r²SCAN predicts that Ir3O7 (P4_2/mnm) has a formation energy from the elements of -0.81 eV atom⁻¹. r²SCAN gives Fe16Ag2Ga5Te4 (P4/mmm) a formation energy from the elements of 0.05 eV atom⁻¹. r²SCAN gives CsPd2Sb2 (C2/m) a formation energy from the elements of -0.57 eV atom⁻¹. r²SCAN predicts that PbZrO4 (I4_1/a) has a formation energy from the elements of -2.31 eV atom⁻¹. r²SCAN predicts that Be8PbGe7P16 (P-4) has a formation energy from the elements of -0.30 eV atom⁻¹. r2SCAN+U predicts that CuScTi11O24 (P-1) has a formation energy from the elements of -3.20 eV atom⁻¹. r²SCAN gives PrRu2Si2 (I4/mmm) a formation energy from the elements of -0.93 eV atom⁻¹. r2SCAN+U gives KMnSiO2F4 (P-1) a formation energy from the elements of -2.96 eV atom⁻¹. r2SCAN+rVV10 gives La5RhTe4 (C2/m) a formation energy from the elements of -1.60 eV atom⁻¹. r²SCAN predicts that Ti10O13 (C2/m) has a formation energy from the elements of -3.00 eV atom⁻¹. r2SCANh predicts that Cu12Cd6Sb2Si5Te11S12 (P1) has a formation energy from the elements of -0.39 eV atom⁻¹. LDA gives Sr10Mg21Ge15 (I4/m) a formation energy from the elements of -0.48 eV atom⁻¹. r²SCAN gives PbO2 (Pnnm) a formation energy from the elements of -0.95 eV atom⁻¹. Experiment gives PbO2 (β, tetragonal, P42/mnm) a formation enthalpy of -276.6 kJ/mol (298 K). HSE06 gives NaLiCaZrF8 (C2) a formation energy from the elements of -3.67 eV atom⁻¹. r²SCAN predicts that LiGdMg14Se16 (I4/mmm) has a formation energy from the elements of -1.36 eV atom⁻¹. HSE06 predicts that CuMgHgInTe4 (I-4) has a formation energy from the elements of -0.54 eV atom⁻¹.